Simulation summary

compound	space group	system	theory	DOS within ~0.2 eV of EF [states/eV per atom]	energy relative to the unstrained structure [meV atom⁻¹]	average in-plane stress (σxx + σyy)/2 (tensile > 0) [GPa]
tetragonal RuCoNiAl₃	P4mm, No. 99	biaxial ε∥ = -1%, (110) plane	hybrid DFT (HSE06)	0.194	3.303	-4.510